Simulation summary

Calculations on the (010) surface plane of diaspore (HAlO2) (Pnma) (thickness t = 7.1 Å) with DFT-PBEsol yield a conduction band minimum below the vacuum level of 2.62 eV.

With HSE06@PBE, we obtain for the (11-20) surface plane of hexagonal trilithium phosphide (P63/mmc) (thickness t = 6.3 Å) an ionization potential of 4.54 eV.

Calculations on a substitutional sulfur impurity at the carbon site (site 1 of 2) in W2C (tungsten hemicarbide) (P-31m) (1 of 9 replaced) with PET-MAD-S 1.6 (machine-learned potential) yield a substitutional energy of 2.55 eV.

With SCAN, we obtain for a thin film exposing the (0001) face of Ga2O3 (gallium sesquioxide) (thickness ≈ 9 Å) a conduction band minimum below the vacuum level of 4.06 eV.

With DFT-PBEsol, we obtain for the (11-20) surface of MgCdSSe (P3m1) (12.5 Å film) a conduction band minimum below the vacuum level of 4.12 eV.

Calculations on the (111) surface plane of Mo (molybdenum) (Im-3m) (thickness t = 4.6 Å) with revPBE (remark: doubtful) yield a density of states N(E) averaged over approximately E_F ± 0.2 eV of 0.708 states/eV per atom.

With MACE-MPA-0+D3(BJ) (machine-learned potential), we obtain for a freestanding sheet of Nb1 Re1 S6 W1 (Cm) (1 layer thick) a formation energy per atom of -0.78 eV/atom.

With DFT-PBEsol, we obtain for a substitutional germanium impurity at the indium site in Ag6 In1 Sn1 (P4/mmm) (1 of 4 replaced) (remark: doubtful: the k-mesh, or the interpolation on it, may be too coarse) a density of states N(E) averaged over approximately E_F ± 0.4 eV of 0.268 states/eV per atom.